| formula | symmetry | theory | remark | result |
|---|---|---|---|---|
| Fe2 Ir1 | Cmcm, orthorhombic | r2SCAN | - | site magnetic moment (max.) 3.21 μ_B; μ_0M 2.09 T; magnitude of the spin polarisation P at the Fermi energy 31 %; E(lowest non-FM order) − E(FM) 77 meV per magnetic atom |
| Ba3SnN | P4/mmm | r2SCAN | the magnetic order is undecided | site magnetic moment (max.) 0.33 μ_B; μ_0M 0.06 T; magnitude of the spin polarisation P at the Fermi energy 69 %; E(lowest non-FM order) − E(FM) 0.0 meV per magnetic atom |
| Cu1 I3 | P-1, triclinic | r2SCAN+rVV10 | - | site magnetic moment (max.) 0.24 μ_B; μ_0M 0.00 T; E(lowest non-FM order) − E(FM) -9 meV per magnetic atom |
| Sc5O | C2/c | r2SCAN | the magnetic order is undecided | site magnetic moment (max.) 0.08 μ_B; μ_0M 0.08 T; magnitude of the spin polarisation P at the Fermi energy 4 % |